First-principles data

Calculations on sodium fluoride (NaF) (F-43m, cubic) with hybrid DFT (HSE06) yield a calculated band gap of 7.87 eV. When NaF (Fm-3m) is measured, the band gap is 11.0 eV.
With r2SCAN+D3(BJ), we obtain for SnRb2BrClI4 (I4mm, tetragonal) (in the Cs2SnBrClI4 lattice) a calculated band gap of 0.65 eV.